Formula & Symmetry & Method & Remark & Result \\
\hline
Ba6Ag5Ge & Immm, No. 71 & r2SCAN & - & 44 component of the elastic stiffness tensor in Voigt notation 15.2 GPa; 55 component of the elastic stiffness tensor in Voigt notation 9.7 GPa; 66 component of the elastic stiffness tensor in Voigt notation 13.3 GPa \\
Pb2VO2(SeO3)2Cl & P21, No. 4 & r2SCAN & - & 46 component of the elastic stiffness tensor in Voigt notation 9.3 GPa \\
TiNi9Zn2 & P4/mmm & r2SCAN & - & 11 component of the elastic stiffness tensor in Voigt notation 270 GPa; 12 component of the elastic stiffness tensor in Voigt notation 163 GPa; 13 component of the elastic stiffness tensor in Voigt notation 167 GPa; 33 component of the elastic stiffness tensor in Voigt notation 264 GPa; 44 component of the elastic stiffness tensor in Voigt notation 136 GPa; 66 component of the elastic stiffness tensor in Voigt notation 130 GPa \\
Bi2OF4 & C2/c, No. 15 & r2SCAN & - & 11 component of the elastic stiffness tensor in Voigt notation 83.6 GPa; 12 component of the elastic stiffness tensor in Voigt notation 28.6 GPa; 13 component of the elastic stiffness tensor in Voigt notation 25.3 GPa; 22 component of the elastic stiffness tensor in Voigt notation 95.0 GPa; 23 component of the elastic stiffness tensor in Voigt notation 51.4 GPa; 33 component of the elastic stiffness tensor in Voigt notation 99.7 GPa \\
Mn2TiS4 & Cm & r2SCAN & - & 44 component of the elastic stiffness tensor in Voigt notation 30.6 GPa; 55 component of the elastic stiffness tensor in Voigt notation 31.3 GPa; 66 component of the elastic stiffness tensor in Voigt notation 25.9 GPa; 15 component of the elastic stiffness tensor in Voigt notation 4.2 GPa; 25 component of the elastic stiffness tensor in Voigt notation -0.7 GPa; 35 component of the elastic stiffness tensor in Voigt notation -2.3 GPa \\
Mn2N (dimanganese nitride) & P42/mnm, No. 136 & r2SCAN & - & 11 component of the elastic stiffness tensor in Voigt notation 175 GPa; 12 component of the elastic stiffness tensor in Voigt notation 134 GPa; 13 component of the elastic stiffness tensor in Voigt notation 65.4 GPa; 33 component of the elastic stiffness tensor in Voigt notation 236 GPa; 44 component of the elastic stiffness tensor in Voigt notation 105 GPa; 66 component of the elastic stiffness tensor in Voigt notation 84.2 GPa \\
Mn3Ni12Cu & P4/mmm & r2SCAN & - & 11 component of the elastic stiffness tensor in Voigt notation 267 GPa; 12 component of the elastic stiffness tensor in Voigt notation 160 GPa; 13 component of the elastic stiffness tensor in Voigt notation 158 GPa; 33 component of the elastic stiffness tensor in Voigt notation 270 GPa; 44 component of the elastic stiffness tensor in Voigt notation 141 GPa; 66 component of the elastic stiffness tensor in Voigt notation 142 GPa \\
YPTeSe3 & P-1 & r2SCAN+rVV10 & - & 45 component of the elastic stiffness tensor in Voigt notation 0.6 GPa; 46 component of the elastic stiffness tensor in Voigt notation -2.9 GPa; 56 component of the elastic stiffness tensor in Voigt notation 1.3 GPa \\
Y4CuZn & P4/mmm & r2SCAN & - & 11 component of the elastic stiffness tensor in Voigt notation 106 GPa; 12 component of the elastic stiffness tensor in Voigt notation 26.9 GPa; 13 component of the elastic stiffness tensor in Voigt notation 36.8 GPa; 33 component of the elastic stiffness tensor in Voigt notation 81.8 GPa; 44 component of the elastic stiffness tensor in Voigt notation 38.3 GPa; 66 component of the elastic stiffness tensor in Voigt notation 25.1 GPa \\
YAu6Al & C2/m, No. 12 & r2SCAN & - & 11 component of the elastic stiffness tensor in Voigt notation 183 GPa; 12 component of the elastic stiffness tensor in Voigt notation 113 GPa; 13 component of the elastic stiffness tensor in Voigt notation 96.3 GPa; 22 component of the elastic stiffness tensor in Voigt notation 144 GPa; 23 component of the elastic stiffness tensor in Voigt notation 113 GPa; 33 component of the elastic stiffness tensor in Voigt notation 147 GPa \\
Ag6GaSn & P4/mmm, No. 123 & r2SCAN & - & 11 component of the elastic stiffness tensor in Voigt notation 106 GPa; 12 component of the elastic stiffness tensor in Voigt notation 88.6 GPa; 13 component of the elastic stiffness tensor in Voigt notation 83.2 GPa; 33 component of the elastic stiffness tensor in Voigt notation 107 GPa; 44 component of the elastic stiffness tensor in Voigt notation 32.2 GPa; 66 component of the elastic stiffness tensor in Voigt notation 36.1 GPa \\
Ag2HgSnTe2Se2 & C2 & r2SCAN+rVV10 & - & 46 component of the elastic stiffness tensor in Voigt notation 0.0 GPa \\
CuAuIn2Te4 & I-42m & r2SCAN+rVV10 & - & 11 component of the elastic stiffness tensor in Voigt notation 66.5 GPa; 12 component of the elastic stiffness tensor in Voigt notation 45.3 GPa; 13 component of the elastic stiffness tensor in Voigt notation 44.6 GPa; 33 component of the elastic stiffness tensor in Voigt notation 67.1 GPa; 44 component of the elastic stiffness tensor in Voigt notation 25.5 GPa; 66 component of the elastic stiffness tensor in Voigt notation 26.6 GPa \\
NiCu4Au & C2/m, No. 12 & r2SCAN & - & 44 component of the elastic stiffness tensor in Voigt notation 83.4 GPa; 55 component of the elastic stiffness tensor in Voigt notation 48.2 GPa; 66 component of the elastic stiffness tensor in Voigt notation 79.5 GPa; 15 component of the elastic stiffness tensor in Voigt notation 22.7 GPa; 25 component of the elastic stiffness tensor in Voigt notation -3.3 GPa; 35 component of the elastic stiffness tensor in Voigt notation -17.4 GPa \\
Sc4PSe2S & P2/m, No. 10 & r2SCAN & - & 44 component of the elastic stiffness tensor in Voigt notation 74.9 GPa; 55 component of the elastic stiffness tensor in Voigt notation 73.9 GPa; 66 component of the elastic stiffness tensor in Voigt notation 59.9 GPa; 15 component of the elastic stiffness tensor in Voigt notation -21.8 GPa; 25 component of the elastic stiffness tensor in Voigt notation 21.8 GPa; 35 component of the elastic stiffness tensor in Voigt notation 0.0 GPa \\
NiCd & Fd-3m, No. 227 & r2SCAN & - & 11 component of the elastic stiffness tensor in Voigt notation 172 GPa; 12 component of the elastic stiffness tensor in Voigt notation 73.4 GPa; 44 component of the elastic stiffness tensor in Voigt notation 38.0 GPa \\
Sr2Rh5B4 & Fmmm, No. 69 & r2SCAN & - & 44 component of the elastic stiffness tensor in Voigt notation 74.3 GPa; 55 component of the elastic stiffness tensor in Voigt notation 81.0 GPa; 66 component of the elastic stiffness tensor in Voigt notation 76.1 GPa \\
SrAg2GeF8 & P2/m, No. 10 & r2SCAN & - & 46 component of the elastic stiffness tensor in Voigt notation -3.2 GPa \\
Zr2GaSi & Amm2, No. 38 & r2SCAN & - & 44 component of the elastic stiffness tensor in Voigt notation 75.9 GPa; 55 component of the elastic stiffness tensor in Voigt notation 66.8 GPa; 66 component of the elastic stiffness tensor in Voigt notation 147 GPa \\
CdSnSbAs & Cc, No. 9 & r2SCAN+rVV10 & - & 44 component of the elastic stiffness tensor in Voigt notation 30.9 GPa; 55 component of the elastic stiffness tensor in Voigt notation 30.9 GPa; 66 component of the elastic stiffness tensor in Voigt notation 14.9 GPa; 15 component of the elastic stiffness tensor in Voigt notation -0.1 GPa; 25 component of the elastic stiffness tensor in Voigt notation 1.0 GPa; 35 component of the elastic stiffness tensor in Voigt notation -0.4 GPa \\
LaY4Te5 & Immm & r2SCAN+rVV10 & - & 44 component of the elastic stiffness tensor in Voigt notation 9.4 GPa; 55 component of the elastic stiffness tensor in Voigt notation 76.2 GPa; 66 component of the elastic stiffness tensor in Voigt notation 10.7 GPa \\
Mg6Rh5Ag & Cmmm & r2SCAN & - & 44 component of the elastic stiffness tensor in Voigt notation 74.0 GPa; 55 component of the elastic stiffness tensor in Voigt notation 73.9 GPa; 66 component of the elastic stiffness tensor in Voigt notation 45.7 GPa \\
Ti6Ga2P & P-62m, No. 189 & r2SCAN & - & 11 component of the elastic stiffness tensor in Voigt notation 251 GPa; 12 component of the elastic stiffness tensor in Voigt notation 77.9 GPa; 13 component of the elastic stiffness tensor in Voigt notation 98.4 GPa; 33 component of the elastic stiffness tensor in Voigt notation 203 GPa; 44 component of the elastic stiffness tensor in Voigt notation 95.8 GPa \\
Co5MnO12 & C2/m & r2SCAN+U+rVV10 & - & 46 component of the elastic stiffness tensor in Voigt notation 5.4 GPa \\
Mg2PtSn2 & C2/m, No. 12 & r2SCAN & - & 11 component of the elastic stiffness tensor in Voigt notation 116 GPa; 12 component of the elastic stiffness tensor in Voigt notation 49.3 GPa; 13 component of the elastic stiffness tensor in Voigt notation 40.5 GPa; 22 component of the elastic stiffness tensor in Voigt notation 79.8 GPa; 23 component of the elastic stiffness tensor in Voigt notation 41.7 GPa; 33 component of the elastic stiffness tensor in Voigt notation 74.4 GPa \\
C7H11NO5 & P-1, No. 2 & r2SCAN+rVV10 & - & 44 component of the elastic stiffness tensor in Voigt notation 10.8 GPa; 55 component of the elastic stiffness tensor in Voigt notation 3.6 GPa; 66 component of the elastic stiffness tensor in Voigt notation 5.7 GPa; 14 component of the elastic stiffness tensor in Voigt notation -4.7 GPa; 15 component of the elastic stiffness tensor in Voigt notation -1.7 GPa; 16 component of the elastic stiffness tensor in Voigt notation -3.5 GPa \\
SrPt2GaSn & P21/m, No. 11 & r2SCAN & elastically unstable & 46 component of the elastic stiffness tensor in Voigt notation -8.2 GPa \\
LaZnAl6 & P4/mmm, No. 123 & r2SCAN & - & 11 component of the elastic stiffness tensor in Voigt notation 109 GPa; 12 component of the elastic stiffness tensor in Voigt notation 41.2 GPa; 13 component of the elastic stiffness tensor in Voigt notation 54.8 GPa; 33 component of the elastic stiffness tensor in Voigt notation 149 GPa; 44 component of the elastic stiffness tensor in Voigt notation 52.8 GPa; 66 component of the elastic stiffness tensor in Voigt notation 37.4 GPa \\
Sc6Zn2CN & Fm-3m, No. 225 & r2SCAN & - & 11 component of the elastic stiffness tensor in Voigt notation 168 GPa; 12 component of the elastic stiffness tensor in Voigt notation 75.4 GPa; 44 component of the elastic stiffness tensor in Voigt notation 79.2 GPa \\
YIrSn & Pnma & r2SCAN & - & 11 component of the elastic stiffness tensor in Voigt notation 159 GPa; 12 component of the elastic stiffness tensor in Voigt notation 88.1 GPa; 13 component of the elastic stiffness tensor in Voigt notation 97.1 GPa; 22 component of the elastic stiffness tensor in Voigt notation 201 GPa; 23 component of the elastic stiffness tensor in Voigt notation 123 GPa; 33 component of the elastic stiffness tensor in Voigt notation 202 GPa \\
Ba4PdI4 & C2/m, No. 12 & r2SCAN+rVV10 & - & 44 component of the elastic stiffness tensor in Voigt notation 7.7 GPa; 55 component of the elastic stiffness tensor in Voigt notation 5.5 GPa; 66 component of the elastic stiffness tensor in Voigt notation 3.9 GPa; 15 component of the elastic stiffness tensor in Voigt notation -0.9 GPa; 25 component of the elastic stiffness tensor in Voigt notation -2.6 GPa; 35 component of the elastic stiffness tensor in Voigt notation 10.4 GPa \\
Y2Sc2BiP & I4mm, No. 107 & r2SCAN & - & 11 component of the elastic stiffness tensor in Voigt notation 121 GPa; 12 component of the elastic stiffness tensor in Voigt notation 49.8 GPa; 13 component of the elastic stiffness tensor in Voigt notation 48.9 GPa; 33 component of the elastic stiffness tensor in Voigt notation 138 GPa; 44 component of the elastic stiffness tensor in Voigt notation 48.2 GPa; 66 component of the elastic stiffness tensor in Voigt notation 69.4 GPa \\